We ran ωB97M-V/C-PCM//B3LYP-D4 on water-induced Si–O bond scission in aqueous Si(OH)2F-OSiH3 (a molecular model of SiO2) (no further explicit waters, etchant at 1 mol/L, associative path) (remark: this method missed its lab check) and found that its relative Gibbs energy of the pre-reactive complex (25 °C, separated reactants as zero) is 6.0 kJ mol⁻¹, its Gibbs energy of activation Δ‡G for TS1 measured from the isolated reactants (formation of the Si-O bond, 25 °C) is 39.5 kJ mol⁻¹, its Gibbs free energy of the intermediate (adduct) relative to the separated reactants at 25 °C is 40.2 kJ mol⁻¹, its ΔG(TS2, Si–O cleavage + H transfer) vs. separated reactants at 25 °C is 125.2 kJ mol⁻¹ and its Gibbs free energy change from the separated reactants to the product complex at 25 °C is 25.2 kJ mol⁻¹.